DFT results

compound; symmetry; system; method; remark; result
WHfO5; Pmc21, #26; -; LDA; doubtful: it includes the strain energy of another functional's geometry; E_form -2.79 eV/atom
Al5As2Sb3; I-4m2, #119; +1.5% biaxial strain in the (001) plane, other dimensions held; SevenNet-l3i5 (machine-learned potential); -; "ΔE vs. the undeformed cell 4.437 meV per atom; ⟨σ_∥⟩ (tension positive) 1.645 GPa"
SnMg2GeO6; Cm, #8; -; HSE06@PBE; -; computed direct band gap 2.151 eV
SnZnO3; R3m, #160; -; PBE+D3(BJ); -; cell volume per atom 12.1 A^3/atom
PtNbSe2Te2; Pm, #6; on the lattice of VPtSe2Te2; PBE+D3(BJ); -; "mean nearest-neighbour (NN) spacing 2.628 Å; mean Nb-site bond distance (CN = 6) 2.695 Å"
Ag3CuNi2Sn2; P-4m2; -; LDA; -; computed band gap 0.00 eV
K2TaNbO6; P4/mmm; at 15 GPa; PBE; -; "lattice parameter along the a axis 3.934 Å; c-axis lattice parameter 7.868 Å; mass per unit volume 6.111 g/cm^3; mean nearest-neighbour (NN) spacing 2.127 Å; shortest K–neighbor distance in the first coordination shell 2.774 Å; maximum first-shell K–neighbour separation r_max 2.789 Å"
HfTiO4; Pmn21; at 20 GPa; PBE; -; direction-averaged hole mass m_h (harmonic mean) 3.528 m_0